First-principles data

With r2SCAN, we obtain for monoclinic BaMg3TiN4 (Cm, no. 8) a second-order elastic constant C11 of 181 GPa, a second-order elastic constant C12 of 84.8 GPa, a second-order elastic constant C13 of 59.9 GPa, a second-order elastic constant C22 of 221 GPa, a second-order elastic constant C23 of 79.2 GPa and a second-order elastic constant C33 of 186 GPa.
With r²SCAN+rVV10 and r²SCAN, we obtain for rhombohedral Sn4GeTe4Se (R3m, no. 160) a second-order elastic constant C11 of 82.7 GPa, a second-order elastic constant C12 of 20.5 GPa, a second-order elastic constant C13 of 24.5 GPa, a second-order elastic constant C33 of 41.8 GPa, a second-order elastic constant C44 of 13.9 GPa and a second-order elastic constant C14 of 13.3 GPa.